low-density amorphous structure of InGaZnO4 at 5.53 grams per cubic centimetre, Ga atom (bonded to 4 O; 2.49 Å from the defect) at interstitial H (charge +1; as a hydroxyl; nearest metals Ga at 2.4 Å, Ga at 2.5 Å, In at 2.7 Å, Ga at 2.8 Å and In at 3.5 Å) by DFT-r2SCAN (remark: such values missed their lab check; a learned potential made the glass) -> nuclear quadrupole coupling constant C_Q of ⁷¹Ga -22.6 MHz, ηQ 0.66
MoOF4 adsorbed on Mo(110) with an O precoverage of 8.0 nm⁻², slab cell with a surface area of 1.12 nm² by RPBE//rev-vdW-DF2 (remark: the same calculation in rev-vdW-DF2 missed its lab check on clean surfaces; the layer rearranges into a higher form than its reference, and a lower one may exist; it may split as it lands) -> ΔΔE_ads vs. clean surface (positive = weaker binding) 1.56 eV
dissociation of [Ce(OH)2(H2O)5]⁺ into [Ce(OH)3(H2O)3], H2O and H⁺ in water by PBE0-D3(BJ)/SMD//B3LYP-D4 with 12 explicit outer waters (remark: the same calculation in ωB97M-V/SMD missed its lab check; the method's mean absolute error on like measurements is 2.2 log units) -> acid ionization constant (pK_a) at 25 °C 7.8
polar orthorhombic (Pca21) ZrO2 with Mn on 6.25% of the cation sites and compensating vacancies on 3.12% of the O sites, unstressed, one Zr30Mn2O62 SQS, uniform polarization inversion, polar → tetragonal → reversed polar by r²SCAN+rVV10 -> volume per cation at the transition state 33.92 Å^3, computed band-gap energy (at the transition state) 2.16 eV
alpha-quartz SiO2 [#154], Pb at the Si position, total spin moment of 0 μB in the 0 charge state and 1 μB in the -1 charge state by HISS (remark: such values missed their lab check) -> relaxation energy in charge state 0, from the equilibrium geometry of charge state -1 1.75 eV, electron–phonon coupling strength (Huang–Rhys factor) in charge state 0, from the geometry of charge state -1 81, effective harmonic phonon energy of the q = 0 potential energy curve in the 0/-1 configuration coordinate diagram 18 meV, relaxation energy in charge state -1, from the equilibrium geometry of charge state 0 1.48 eV, electron–phonon coupling strength (Huang–Rhys factor) in charge state -1, from the geometry of charge state 0 57, effective harmonic phonon energy of the q = -1 potential energy curve in the 0/-1 configuration coordinate diagram 21 meV
alpha-Al2O3, P at the O position, most stable geometry for each charge state by DFT-HSE06 (remark: not checked against measurements) -> charge-state transition level (1+/0) referenced to the VBM 3.68 eV, rate of change with pressure of ET − EV for the (+1/0) level 2 meV/GPa, pressure coefficient of the energy separation from the (+1/0) level up to the CBM 49 meV/GPa
HfZrO4 [#7], Mn at the Hf position, total spin moment of 4 μB in the -1 charge state and 5 μB in the -2 charge state by DFT-r2SCAN (remark: the host also self-traps holes; from an extrapolated curve; such barriers missed their lab check, and real ones can be far lower) -> classical hole-capture energy barrier from the crossing of the configuration-coordinate curves, initial charge -2 0.38 eV
GaN:Sb (8.33 cat%), layered hexagonal structure with the layers fixed flat, zero external stress, random alloy modelled by one Ga44Sb4N48 SQS by r²SCAN+rVV10 (remark: not checked against measurements) -> energy above the wurtzite phase 479.7 meV per formula unit